Computed values

monoclinic Cs$_{2}$TeO$_{2}$F$_{4}$ (space group C2/m)
functional: PBEsol
E$_{f}$: -2.11 eV per atom

InAl2Sb3 (space group C2), (100) surface, 6.7 Å film
functional: HSE12
ionization potential: 5.30 eV

triclinic TiNb$_{2}$Ta$_{3}$C$_{6}$ (space group P1), V$_{\mathrm{Ta}}^{0}$ defect (site 3 of 3), supercell size: 24 atoms
functional: r2SCAN
average outward movement of the atoms coordinating the defect site: 0.057 angstrom
max. displacement of host atoms: 0.107 angstrom

trigonal NbZrCAs(11$\bar{2}$0) (space group P$\bar{3}$m1), film thickness 6.7 Å
functional: HSE12s
remark: doubtful: the differences between the cells may be largely numerical noise or rounding
work function Φ: 3.98 eV

tetragonal IrMnHf$_{2}$ (space group P4/mmm)
functional: PBEsol+SOC
computed VBM–CBM gap: 0.00 eV

1T-HfS2 (space group P-3m1), Si substituting for S, 1 in 18
functional: vdW-DF2
remark: doubtful: the moment doesn't fit the electron count, so bands are partly filled on this k-mesh
M$_{tot}$ per cell: 0.501 μ_B
maximum site-projected spin moment: 0.090 μ_B

monoclinic LaSeO$_{3}$F(001) (space group P2$_{1}$/m), film thickness 13.4 Å
functional: PBEsol
electron affinity (EA): 1.55 eV

MgCd2Zn3S6 (space group P3m1), neutral Cd vacancy (site 1 of 2), 48-atom cell, from the pure elements
functional: r2SCAN+SOC
remark: doubtful: it includes the strain energy of another functional's geometry
ΔE$_{f}$: 4.06 eV

monoclinic Hf$_{3}$Sc$_{2}$YC$_{6}$ (space group C2/m)
functional: LDA
N(E) within ~0.4 eV of E$_{F}$: 0.475 states/eV per atom

orthorhombic ZnAgCuBr$_{4}$ (space group P222)
functional: HLE17
electron effective mass m*: 0.38 m_0

tetragonal Pt$_{14}$VTa (space group P4/mmm), neutral antisite vanadium on the platinum sublattice (site 5 of 5), 32-atom cell, chemical potentials of the pure elements
functional: r2SCAN+D3(BJ)
remark: doubtful: it includes the strain energy of another functional's geometry
ΔE$_{f}$: -1.56 eV

HfTi3Al2 (space group P-3m1)
functional: HSE06
N(E) within ~0.4 eV of E$_{F}$: 0.699 states/eV per atom

rhombohedral Al$_{2}$GaSc$_{2}$N$_{5}$ (space group R3m), V$_{\mathrm{Al}}^{0}$ defect (site 1 of 2), supercell size: 40 atoms
functional: r2SCAN-L
remark: doubtful: the moment doesn't fit the electron count, so bands are partly filled on this k-mesh
M$_{tot}$ per cell: 2.606 μ_B
maximum site-projected spin moment: 0.364 μ_B

monoclinic MoWS$_{3}$Se (space group P2/m), nanosheet, layer number N = 1
functional: r2SCAN+D3(BJ)
remark: doubtful
harmonic mean of the directional hole effective masses: 0.487 m_0

tetragonal InZn$_{2}$Au$_{2}$(100) (space group P4/mbm), film thickness 7.8 Å
functional: SG4
work function Φ: 4.37 eV

orthorhombic Pt$_{5}$Ti(100) (space group Cmmm), film thickness 3.9 Å
functional: AM05
N(E) within ~0.2 eV of E$_{F}$: 0.655 states/eV per atom

SnGe5 (space group P21/m), (010) surface, 8.2 Å film, hydrogen-capped
functional: r2SCAN+rVV10
remark: doubtful: it includes the strain energy of another functional's geometry
surface formation energy with respect to the bulk and H$_{2}$ molecules: 0.438 J m-2

monoclinic Bi$_{2}$BaO$_{4}$ (space group C2/m)
functional: rev-vdW-DF2
cell parameter a: 19.55 angstrom
unit cell dimension b: 4.463 angstrom
lattice constant c: 6.193 angstrom
theoretical density: 7.615 g/cc
average nearest-neighbor distance: 2.171 angstrom
angle between the a and c axes of the conventional cell: 92.03 deg

CsCl-type UAs(110), film thickness 12.2 Å
functional: PBEsol
work function Φ: 3.55 eV

monoclinic CuAgBa$_{2}$ (space group P2$_{1}$/m)
functional: r2SCAN+rVV10
cell volume per atom: 33.6 Å^3/atom

AuAg2Sn (space group P4/mmm), Cd substituting for Sn, 1 in 8
functional: r2SCAN
N(E) within ~0.4 eV of E$_{F}$: 0.292 states/eV per atom

tetragonal ZnPd$_{6}$Ta (space group P4/mmm)
functional: r2SCAN
cell parameter a: 3.923 angstrom
lattice constant c: 7.733 angstrom

cubic RaTe(001) (space group Fm$\bar{3}$m), film thickness 10.7 Å
functional: HSE06
average nearest-neighbor distance: 3.574 angstrom
geometric slab thickness excluding atomic radii: 7.226 angstrom
minimum distance between any two atoms: 3.536 angstrom

tetragonal NiPt$_{2}$Co$_{2}$Fe$_{5}$(110) (space group P4mm), film thickness 5.7 Å
functional: HSE06
remark: doubtful
N(E) within ~0.2 eV of E$_{F}$: 0.226 states/eV per atom
DOS spin polarization near E$_{F}$: 19.58 %

tetragonal CoCrNb$_{2}$ (space group P4/mmm)
functional: PBEsol
cell volume per atom: 14.1 Å^3/atom

Ni3Sn-type Pt$_{3}$U(0001), film thickness 9.9 Å
functional: PBEsol+SOC
remark: doubtful
total magnetic moment per atom: 0.26 Bohr magnetons per atom

monoclinic Sn$_{3}$HfO$_{8}$ (space group P2), F$_{\mathrm{O}}$ defect (site 4 of 4), on 1 of 16 sublattice sites
functional: LDA
remark: doubtful: it includes the strain energy of another functional's geometry
substitution energy: 0.79 eV

monoclinic Ge$_{2}$Bi$_{2}$Se$_{5}$ (space group Cm)
functional: r2SCAN
E$_{f}$: -0.27 eV per atom

AuCu2Zn, (100) film, about 8 Å thick, with Hg for the outermost Au
functional: HSE06
remark: doubtful
work function Φ: 4.35 eV

trigonal In$_{2}$AgNi$_{2}$(11$\bar{2}$0) (space group P3m1), film thickness 8.6 Å
functional: HSE06
remark: doubtful
N(E) within ~0.2 eV of E$_{F}$: 0.440 states/eV per atom

tetragonal PdRh$_{2}$(100) (space group I4/mmm), film thickness 5.4 Å
functional: r2SCAN+SOC
N(E) within ~0.2 eV of E$_{F}$: 1.954 states/eV per atom

monoclinic PbSn$_{3}$Ba$_{2}$Te$_{6}$ (space group Cm)
functional: r2SCAN
electron effective mass m*: 0.21 m_0